bare (100) face of TiN, reaction MoOF4 → MoOF3* + F* at a full inhibitor layer of bis(dimethylamino)dimethylsilane (bound by SiMe2(NMe2)2 → SiC4H12N* + C2H6N*; 1.1 per nm²), cell footprint 1.78 nm², gas pressure set to 10 Pa
functional: transition-state theory on r2SCAN+rVV10
remark: not checked against measurements; its electronic state is in doubt; the product can fall back, so it assumes a further step that takes 1 s; with estimated vibrations
log10 of the net turnover frequency in s⁻¹ at 250 °C, neglecting competing reactions: -1.8
log10 of the net turnover frequency in s⁻¹ at 400 °C, neglecting competing reactions: -1.3
log10 of the net turnover frequency in s⁻¹ at 550 °C, neglecting competing reactions: -1.0

hydrogen interstitial in low-density a-InGaZnO4 with a density of 5.24 g cm⁻³, structure 5, 168 atoms per cell
functional: DFT-HSE06
remark: a learned potential made the glass; the activation energy is too high, to judge by measurements
percolation threshold energy for long-range hopping above the most stable site, charge state +1: 1.27 eV

H-covered Si(001)-2×1 with unrebonded SB steps, reaction SiHCl(g) + H* → SiH2Cl* (insertion in a surface bond) at a surface Si atom at a step's edge, 4.73 nm² cell
functional: r2SCAN+rVV10
remark: not checked against measurements
adsorption energy before reaction (negative if bound): -0.82 eV
energy of reaction, from isolated reactants to product: -2.41 eV

SiClI on the Si-terminated (111) surface of C54-phase TiSi2
functional: r2SCAN+rVV10//rev-vdW-DF2
remark: the same calculation in rev-vdW-DF2 missed its lab check; some starts fell apart, so it may be short-lived
E_f (vs. HCl(g), SiH4(g), HI(g), H2(g)): -2.18 eV

one V atom on free-standing monolayer 1T-SnS2 with two S vacancies, one in each face and as close as they can be
functional: r2SCAN+rVV10
remark: this method missed its lab check; may not be converged
transition-state energy relative to the isolated atom, for passage through the sheet: -3.81 eV
energy at the through-sheet saddle point with respect to bulk vanadium: 1.10 eV
energy at the through-sheet saddle point with respect to an adatom on the defect-free sheet: 0.70 eV

free-standing (110) slab of monoclinic (P21/c) Hf0.5Zr0.5O2 with 8 cation layers, alternating Hf and Zr planes, 1 O replaced by NH per 38 Å² cell on each surface
functional: HSE06 on r2SCAN+rVV10 geometries
remark: this method missed its lab check; sensitive to the arrangement of H; the k-mesh can miss a band edge
bulk-based ionization potential (IP) of the surface with higher E_vac: 6.53 eV
ionisation energy I from bulk Ev at the face with lower E_vac: 6.49 eV

WN (Pm-3m, #221), Ag replacing W (AgW), rich limits from the elemental reference phases or the onset of spontaneous vacancy formation, neglecting secondary compound phases
functional: DFT-r2SCAN
remark: not checked against measurements
defect formation energy of dissolved Ag, W-rich chemical potentials, bulk Ag reference: 4.65 eV
defect formation energy of dissolved Ag, N-rich chemical potentials, bulk Ag reference: 3.69 eV

polar orthorhombic (Pca21) ZrO2 with La on 6.25% of the cation sites and compensating vacancies on 1.56% of the O sites, (001) film, -1% biaxial strain, one Zr30La2O63 SQS
functional: r2SCAN+rVV10
mean Z* of La: 4.33 e
mean Z* of Zr: 5.35 e
mean Z* of O: -2.69 e